{"formula": "elementary step *Al(CH3)3 + *MoO2I2 → *Al(CH3)3I + *MoO2I on the Mo(110) surface", "xc": "harmonic transition-state theory on rev-vdW-DF2", "remark": "this method missed its lab check on barriers; an adsorbate has partly split; a pose with a barely broken bond is lower; a bond is so stretched that an adsorbate may be little more than its pieces; close to its periodic image, so may depend on the cell's size; only an estimate, as no saddle converged", "log10 of the site-normalized backward rate constant in s⁻¹ at unit coverages, 300 °C": 8.3}